Crystal & Symmetry & System & Theory & Remark & Result \\
\hline
In2GaSe3 & Cm & ultrathin sheet, 2 layers & HSE06@PBE & - & valence band maximum below the vacuum level 5.94 eV \\
(001)-oriented FeB-type TiSi surface & Pnma & 9.9 Å film & DFT (LDA) & - & workfunction 4.29 eV \\
CdZnAl4O8 & F-43m & neutral O vacancy (next to 3 Al and 1 Cd), 28-atom cell & HSE06@PBE & - & calculated widest DOS gap near the Fermi level EF 2.743 eV; calculated HOMO-LUMO gap 2.743 eV \\
Hf4ZrSe10 & C2/m & ultrathin sheet, 1 layer & rev-vdW-DF2 & doubtful & average electron effective mass 0.35 m0 \\